With DFT (r2SCAN), we obtain for Rb2IrCl2Br4 in I4/mmm (on the lattice of Cs2IrCl2Br4) a mean distance to the nearest neighbour of 2.712 Å and a mean distance from the Rb site to its 12 nearest neighbours of 3.755 Å.
With DFT (r2SCAN), we obtain for W$_2$RuCo$_5$ in Amm2 (ε_[010] = -1.5%, uniaxial) a longest distance from W to its first shell of neighbours of 2.643 Å and a mean transverse strain of 0.400 %.
Calculations on Li$_2$NiBr$_5$ in Cm (biaxial ε$_∥$ = -0.8%, (010) plane) with DFT (r2SCAN) yield a computed band gap of 0.45 eV.
With hybrid DFT (HSE06), we obtain for Al$_5$B$_2$P$_2$As$_5$ in R3m (biaxial ε$_∥$ = +1%, (0001) plane) a computed smallest direct gap of 1.064 eV.
Calculations on Ta5VCr2 in I4/mmm (+4.5% biaxial strain in the (110) plane) with MACE-MPA-0 (machine-learned potential) yield an energy relative to the unstrained cell of 60.09 meV/atom and a mean in-plane stress, positive in tension of 12.13 GPa.
With DFT (r2SCAN), we obtain for SnGe$_3$Si$_6$ in Imm2 (under +1.5% shear between [001] and [010]) a computed smallest direct gap of 0.262 eV.
Calculations on RuIrNi$_2$Al$_4$ in Pmm2 (biaxial ε$_∥$ = +0.75%, (001) plane) with PET-OMat-S (machine-learned potential) yield a volume of 13.0 Å³/atom.
With GW (G0W0 from HSE06), we obtain for Al2SSeTe in Cm a computed band gap of 2.87 eV.